HfSiO$_{4}$ (No. 141), oxygen vacancy (VO), in its lowest form at each charge | DD-r²SCAN (remark: not checked against measurements) | ε(2+/0) − E$_{v}$: 4.08 eV | pressure dependence of the (+2/0) level above E$_{V}$, d(E$_{T}$ − E$_{V}$)/dP: -17 meV/GPa | pressure coefficient of the energy separation from the (+2/0) level up to the CBM: 41 meV/GPa
reaction MoO2Br2(g) + 5/3 Si3H8(g) → MoSi2(s) + SiBr2(g) + 2 SiO(g) + 20/3 H2(g) | ωB97M(2) with measured sublimation enthalpies and rev-vdW-DF2's formation energy of the solid (remark: the same calculation in ωB97M-V missed its lab check) | reaction enthalpy at 298 K: 0.05 eV
w-GaN:Er with Er at 50% of cation sites, stress-free, one quasi-random Ga24Er24N48 cell | r²SCAN+rVV10 | unit-cell volume per cation site: 28.09 Å³ | c-to-a ratio: 1.484 | mean dimensionless internal parameter, u: 0.4040
α-cristobalite SiO2(101) with 4.9 single silanols per nm², C atom (in C9H22N3, which has no bond to the surface; bonded to 3 H and N; one of 2 alike) of reacted N,N'-diisopropyl-N'',N''-dimethylguanidine (turned into C9H22N3 (with H from the slab, with no bond to the surface)), coverage 0.61 per nm² | PBEsol ΔSCF on r²SCAN+rVV10 geometries (remark: not checked against measurements; other products may be lower) | core-level C 1s binding-energy shift (relative to C bonded to 3 H and N in gaseous Hguan): 0.31 eV